Computed values

Within r2SCAN on HSE06 geometries, silver on the zirconium site (Ag_Zr) in monoclinic zirconia (P21/c) (charge 0, spin 1/2, about C1 symmetry, nucleus: Zr with 7 O at 2.06 to 2.25 Å, 4.76 Å from the atom with the most spin) (remark: a lower, rearranged state exists; the isotropic part is numerically unsure by about 3 MHz; the isotropic part lacks core polarization; in a test radical the isotropic part was over 25% off the all-electron value) is found to have a ⁹¹Zr Fermi contact term A_iso of -3.90 MHz.

Within r2SCAN on HSE06 geometries, N on O's site next to Sr on Hf's site in HfZrO4 (Pc) (polar orthorhombic phase, Hf and Zr in alternate (001) planes, charge +2, spin 1/2, on the O site with 2 Hf and 1 Zr at a mean 2.11 Å, about C1 symmetry, nucleus: Zr with 6 O at 1.99 to 2.48 Å and 1 N at 2.23 Å, 2.23 Å from the atom with the most spin) (remark: the isotropic part is numerically unsure by about 3 MHz; the isotropic part lacks core polarization; in a test radical the isotropic part was over 25% off the all-electron value) is found to have a ⁹¹Zr Fermi contact term A_iso of -16.8 MHz.